DFT results

| Formula | Space group | System | Theory | Result |
|---|---|---|---|---|
| monoclinic Pb₅SnS₅Te | Cm | - | r2SCAN+rVV10 | lattice constant a 14.66 Å; lattice constant b 4.155 Å; lattice constant c 12.73 Å |
| orthorhombic Ba₅Au₂Ga | Fmmm | substitutional lithium impurity at the gold site (Li_Au), 1 of 8 replaced | PBEsol | lattice constant a 12.35 Å; lattice constant b 12.30 Å; lattice constant c 15.55 Å; mean distance from the doped site to its nearest neighbour 2.642 Å; change in volume per atom 1.017 % |